hexagonal ordered Hf0.5Zr0.5N [#187], P-6m2 order with 50% unlike pairs by PET-MAD-S 1.6 (machine-learned potential) -> E − E(P-6m2 order, 17% unlike pairs) -8.542 meV/atom